When Pd2MnScSb2 in P-4m2 is calculated with DFT-r2SCAN, the net magnetization is 0.71 Bohr magnetons per atom.
We ran Boltzmann equation in PBEsol on RbTe2O6 in C2/m (temperature: 300) and found that its average fractional linewidth Γ/ω at room temperature from the phonon BTE with PBEsol force constants is 3.98 % and its interband tunnelling share of κ_lat at room temperature (Boltzmann equation, PBEsol functional) is 58.73 %.
When Ni6Si2B in P-62m is calculated with DFT-r2SCAN, the bulk modulus is 235 GPa.
We ran DFT-r2SCAN on Zn5O4F2 in Amm2 and found that its net magnetization is 0.00 Bohr magnetons per atom.
When Zn4KAs2P in P4/mmm is calculated with DFT-r2SCAN, the volume is 21.0 A^3/atom.
When Be3Zn4MgTe8 in P-4 is calculated with G₀W₀@r2SCAN (with r2SCAN's spin-orbit coupling added), the calculated direct bandgap Eg,dir (G0W0 with SOC) is 3.06 eV and the lowest direct bandgap relative to the fundamental bandgap (one-shot GW with spin-orbit interaction) is 0.00 eV.
When SnGaRbTe4 in P4/nbm (temperature: 300) is calculated with r2SCAN+rVV10, the r2SCAN-BTE phonon thermal conductivity at room temperature, maximised over all directions is 1.94 W/m-K, the r2SCAN-BTE orientationally averaged lattice thermal conductivity at room temperature in the isotopically pure limit is 0.99 W/m-K, the four-phonon contribution to the total scattering rate of heat-carrying phonons at room temperature (BTE, r2SCAN) is 17.1 %, the phonon MFP at 50% of cumulative κL at room temperature from the Boltzmann transport equation with r2SCAN is 11.1 nm, the r2SCAN phonon thermal conductivity in the a direction at room temperature from Boltzmann transport theory is 0.50 W/m-K and the lattice thermal conductivity along the b axis at room temperature (BTE, r2SCAN) is 0.50 W/m-K.
When MnCs3O4 in Pnma is calculated with r2SCAN+U (remark: the magnetic order is undecided), the net magnetization is 0.00 Bohr magnetons per atom.
We ran r2SCAN+rVV10 on the (111) surface of AlNaK2H2F4 in I4/mmm and found that its surface formation energy is 0.63 J/m^2.
When the (11-1) surface of CdNaBS3 in Cc is calculated with r2SCAN+rVV10, the surface formation energy is 0.56 J/m^2.
We ran DFT-r2SCAN on the (01-12) surface of Pt2In2As in P3m1 (remark: perhaps lowered by a distortion) and found that its surface formation energy is 0.54 J/m^2.
When Na3PO4 in I-42m is calculated with DFT-r2SCAN, the high-frequency dielectric constant ε∞ is 2.18, the min. optical phonon freq. (Γ point) is 131 cm-1, the highest optical phonon frequency for q → 0 including the nonanalytic term is 1081 cm-1 and the mean polar phonon frequency is 225 cm-1.